- W (Im-3m), dilute Te solute: r2SCAN E_sol(Te_W) 3.07 eV, heat of solution of tellurium on the tungsten sublattice at the solubility limit 3.25 eV, change in supercell volume on replacing one tungsten atom with tellurium 3.4 Å³, Te–vacancy binding energy for Te on the W site 1.12 eV